tetragonal potassium orthovanadate (I-42m, #121), (100) slab, slab thickness = 8.3 Å | HISS | ionisation energy 6.52 eV
rhombohedral MgAu4CuAl2 (R-3m, #166) | vdW-DF-cx (remark: doubtful: it includes the strain energy of another functional's geometry) | ΔEf -0.39 eV/atom
ilmenite-type zinc metastannate (R-3, #148), Fe on the Zn site, 1 of 8 replaced | PBEsol+U | total magnetic moment per cell 4.001 μB | highest spin moment of any atom 3.758 μB
monoclinic SnSSe (C2/m, #12) | PBEsol+D3(BJ) | calculated direct band gap 1.001 eV